With DFT-HSE06, we obtain for O vacancy close to the Si(110)/SiO2 interface (within a-SiO2, 2.6 Å beyond interface 2, first shell of 2 Si) (remark: one site in one model; a metastable level; the carrier is trapped on other atoms nearby; its rebonding leaves an atom further out short of a bond; this method missed its lab check) an unrelaxed charge transition level (+1 → +2, initial-state geometry) with respect to the valence band top of Si of 0.00 eV, an E_relax after vertical transition (+1 → +2) of 0.20 eV and a mass-weighted structural difference between the equilibrium geometries in charge states +2 and +1 of 2.3 amu^½ Å.